Computed values

In the lab, BaTiO3 (Pm-3m) shows a band gap of 3.41 eV (thermal gap from high-temperature equilibrium conductivity (above 600 C), conductivity minimum vs PO2). Within TPSS, cubic BaTiO3 (space group Pm-3m) is found to have a computed band gap of 1.9 eV. Within r²SCAN+rVV10, AlB3N2As2 (space group Pmm2) (on the lattice of AlB3N2P2) is found to have an electronic density of states near the Fermi level (within about 0.2 eV) of 0.156 states/eV per atom. Within TPSS, BaTiTe3 (barium titanium telluride) (space group No. 6) (remark: doubtful) is found to have an electronic density of states near the Fermi level (within about 0.2 eV) of 0.254 states/eV per atom. Sb4S3Se3 (space group Pm) (+0.5% uniaxial strain along [010]) was studied in PET-MAD-S 1.6+D3(BJ) (machine-learned potential), where its average volume per atom equals 26 A^3/atom. In experiments on unstrained AlN (2H, P63mc), the band gap is 6.2 eV (300 K). Within GW (G₀W₀@PBE), wurtzite AlN (space group P63mc) (+3.6% biaxial strain in the (0001) plane) is found to have a computed band gap of 5.0 eV. Within LDA, ScInAlN3 (space group I4mm) (+1.5% biaxial strain in the (001) plane) is found to have an average volume per atom of 11 A^3/atom. Within LDA, PbSi5C6 (space group No. 156) is found to have a mh* (harmonic average over directions) of 0.609 m₀. Within AM05, a sheet of aluminum chloride oxide (AlOCl) is found to have a computed band gap of 6.0 eV. zinc aluminate spinel (biaxial ε∥ = +1.2%, (001) plane) was studied in PBEsol+U, where its mh* (harmonic average over directions) equals 1.394 m₀. A sheet of vanadium oxymonochloride (VOCl) (-1% in-plane biaxial strain) was studied in r²SCAN+rVV10, where its largest local spin magnetic moment μ_spin equals 1.874 μB. wurtzite Si0.5Ge0.5 was studied in MACE-MPA-0 (machine-learned potential), where its polycrystalline shear modulus in the Voigt-Reuss-Hill approximation equals 46.43 GPa, its E_VRH equals 116.0 GPa, its elastic stiffness constant C11 equals 139.2 GPa, its elastic stiffness constant C12 equals 52.43 GPa, its elastic stiffness constant C13 equals 35.41 GPa and its elastic stiffness constant C33 equals 170.1 GPa. Within PBEsol, K5AgS3 (potassium silver sulfide) (space group No. 189) is found to have a formation enthalpy of -0.8 eV atom⁻¹.